Simulation summary

amorphous-phase InGaZnO₄, O atom (neighbours Ga at 2.03 Å (which has 5 O), Zn at 2.06 Å (4 O), In at 2.09 Å (5 O), In at 2.32 Å (6 O); 2.78 Å from the defect) at an O vacancy holding one H (charge +1; as H on metal; the missing O was bonded to 1 In, 1 Ga and 2 Zn; nearest metals Ga at 1.9 Å, In at 2.3 Å, Zn at 2.6 Å, Zn at 3.1 Å and In at 3.6 Å); LAK on r2SCAN geometries (remark: such values missed their lab check; a learned potential made the glass; includes a lasting rearrangement of the glass); ¹⁷O quadrupole coupling C_Q (eQV_zz/h): -2.21 MHz; asymmetry parameter η of the electric field gradient tensor: 0.48
formation of [TaF₂(OH)₃(H₂O)] and H₂O from [TaF(OH)₄(H₂O)] and HF in aqueous solution; ωB97M-V/SMD//B3LYP-D4 with 12 explicit outer waters plus a DLPNO-CCSD(T) correction found without them (remark: not checked against measurements, and ωB97M-V/SMD's mean absolute error on binding constants is 1.8 log units); log_10 K (25 °C): 5.2
Ga-Zn-O in the amorphous phase (Ga:Zn at. ratio 1:2), O atom (bonded to 1 Ga and 3 Zn; 2.78 Å from the defect) at an O vacancy (charge +2; the missing O was bonded to 1 Ga and 2 Zn; nearest metals Zn at 2.5 Å, Zn at 2.5 Å, Ga at 2.9 Å, Ga at 3.1 Å and Ga at 3.4 Å); DFT (r2SCAN) (remark: such values missed their lab check; a learned potential made the glass; includes a lasting rearrangement of the glass); ¹⁷O quadrupole coupling C_Q (eQV_zz/h): -2.75 MHz; asymmetry parameter η of the electric field gradient tensor: 0.82
zincblende gallium arsenide, (Hᵢ + V_{As}) complex, most stable geometry for each charge state; hybrid DFT (HSE06); trap level E_t − E_v (0/2+): 0.60 eV; pressure coefficient of ε(+2/0) − E_V: -69 meV/GPa; d(E_C − E_T)/dp, +2/0 level: 187 meV/GPa